Calculated properties

Within B3LYP-D4/C-PCM, the fifth transition state in the aqueous cleavage of the Si-N bond of Si(NH2)3-N(SiH3)2 (a cluster model of silicon nitride) by water (helped by NH4⁺) (3 further explicit waters, etchant at 1 mol/L, associative path; at this point: H transfer) is found to have a Si-N distance (bond to the leaving group) of 1.937 Å and a magnitude of the imaginary frequency of 302 cm-1.
the third transition state in the aqueous cleavage of the Si-N bond of Si(NH2)2F-NHSiH3 (a cluster model of silicon nitride) by water (3 further explicit waters, in pure water, associative path; at this point: H transfer) was studied in B3LYP-D4/C-PCM, where its Si-N distance (bond to the leaving group) equals 1.887 Å and its magnitude of the imaginary frequency equals 893 cm-1.
Within B3LYP-D4/C-PCM, the first intermediate of Si-N bond cleavage by HF in the silicon nitride cluster model Si(NHSiH₃)₂(OH)-NHSiH₃ in water (3 further explicit waters, etchant at 1 mol/L, associative path; at this point: adduct) is found to have a Si-N distance (bond to the leaving group) of 1.732 Å, a Si-F distance (new bond) of 1.722 Å and an angle between the new bond and the bond to the leaving group of 91 degrees.
Within B3LYP-D4/C-PCM, the second intermediate in the aqueous cleavage of the Si-N bond of SiF3-NHSiH3 (a cluster model of silicon nitride) by NH2OH (by its O) (3 further explicit waters, etchant at 1 mol/L, associative path; at this point: adduct) is found to have a Si-N distance (bond to the leaving group) of 1.710 Å, a Si-O distance (new bond) of 1.732 Å and an angle between the new bond and the bond to the leaving group of 124 degrees.
the first intermediate in the aqueous cleavage of the Si-N bond of Si(NH2)F2-NH2 (a cluster model of silicon nitride) by F⁻ (3 further explicit waters, etchant at 1 mol/L, associative path; at this point: adduct) was studied in B3LYP-D4/C-PCM, where its Si-N distance (bond to the leaving group) equals 1.734 Å, its Si-O distance (new bond) equals 1.897 Å and its angle between the new bond and the bond to the leaving group equals 88 degrees.
Within B3LYP-D4/C-PCM, the second intermediate in the aqueous cleavage of the Si-N bond of Si(NH2)2F-NHSiH3 (a cluster model of silicon nitride) by water (4 further explicit waters, in pure water, associative path; at this point: adduct) is found to have a Si-N distance (bond to the leaving group) of 1.722 Å, a Si-O distance (new bond) of 1.882 Å and an angle between the new bond and the bond to the leaving group of 90 degrees.
the fifth transition state in the aqueous cleavage of the Si-N bond of Si(NHSiH3)2F-NHSiH3 (a cluster model of silicon nitride) by water (helped by H2SO4) (3 further explicit waters, etchant at 1 mol/L, its parts already together, associative path; at this point: Si-O breaks) was studied in B3LYP-D4/C-PCM, where its Si-N distance (bond to the leaving group) equals 1.743 Å and its magnitude of the imaginary frequency equals 50 cm-1.
Within B3LYP-D4/C-PCM, the second intermediate in the aqueous cleavage of the Si-N bond of Si(NH2)2F-NHSiH3 (a cluster model of silicon nitride) by NH2OH (by its O) (3 further explicit waters, etchant at 1 mol/L, associative path; at this point: adduct) is found to have a Si-N distance (bond to the leaving group) of 1.772 Å, a Si-O distance (new bond) of 1.786 Å and an angle between the new bond and the bond to the leaving group of 88 degrees.
the fifth transition state in the aqueous cleavage of the Si-N bond of Si(NHSiH3)(NH2)2-NHSiH3 (a cluster model of silicon nitride) by acid hydrolysis with H3O⁺ (3 further explicit waters, etchant at 1 mol/L, associative path; at this point: Si-N breaks) was studied in B3LYP-D4/C-PCM, where its Si-N distance (bond to the leaving group) equals 2.508 Å and its magnitude of the imaginary frequency equals 140 cm-1.
Within B3LYP-D4/C-PCM, the second transition state in the aqueous cleavage of the Si-N bond of Si(NHSiH3)(OSiH3)(OH)-NHSiH3 (a cluster model of silicon oxynitride) by F⁻ (3 further explicit waters, etchant at 1 mol/L, associative path; at this point: H transfer) is found to have a Si-N distance (bond to the leaving group) of 1.928 Å and a magnitude of the imaginary frequency of 952 cm-1.
the second transition state in the aqueous cleavage of the Si-N bond of Si(NHSiH3)2(NH2)-NH2 (a cluster model of silicon nitride) by water (3 further explicit waters, in pure water, associative path; at this point: Si-N breaks) was studied in B3LYP-D4/C-PCM, where its Si-N distance (bond to the leaving group) equals 2.619 Å and its magnitude of the imaginary frequency equals 105 cm-1.
Within B3LYP-D4/C-PCM, the second transition state in the aqueous cleavage of the Si-N bond of Si(NHSiH3)3-NH2 (a cluster model of silicon nitride) by acid hydrolysis with H3O⁺ (3 further explicit waters, etchant at 1 mol/L, associative path; at this point: Si-N breaks and H transfer) is found to have a Si-N distance (bond to the leaving group) of 2.742 Å and a magnitude of the imaginary frequency of 109 cm-1.
the first transition state in the aqueous cleavage of the Si-N bond of Si(OH)3-NH2 (a cluster model of silicon nitride) by HF with acetic acid (3 further explicit waters, etchant at 1 mol/L, its parts already together, associative path; at this point: Si-F forms) was studied in B3LYP-D4/C-PCM, where its Si-N distance (bond to the leaving group) equals 1.834 Å, its magnitude of the imaginary frequency equals 66 cm-1, its Si-F distance (forming bond) equals 2.534 Å and its angle between the forming bond and the bond to the leaving group equals 173 degrees.
the TS2 structure on the Si–N cleavage pathway of Si(NH₂)₃-N(CH₃)SiH₃ (a molecular model of SiCN) reacting with H₃PO₄ in water (3 further explicit waters, etchant at 1 mol/L, associative path; at this point: 2 H transfers) was studied in B3LYP-D4/C-PCM, where its Si-N distance (bond to the leaving group) equals 1.817 Å and its magnitude of the imaginary frequency equals 1070 cm-1.
Within B3LYP-D4/C-PCM, the fourth transition state in the aqueous cleavage of the Si-N bond of SiF3-N(SiH3)2 (a cluster model of silicon nitride) by water (helped by H2PO4⁻) (3 further explicit waters, etchant at 1 mol/L, associative path; at this point: H transfer) is found to have a Si-N distance (bond to the leaving group) of 1.820 Å and a magnitude of the imaginary frequency of 920 cm-1.
the fourth intermediate in the aqueous cleavage of the Si-N bond of Si(OH)-NH at a corner of the cage Si4(NH)6, whose other corners bear H (a cluster model of silicon nitride) by water (helped by H3PO4) (3 further explicit waters, etchant at 1 mol/L, associative path; at this point: adduct) was studied in B3LYP-D4/C-PCM, where its Si-N distance (bond to the leaving group) equals 2.113 Å.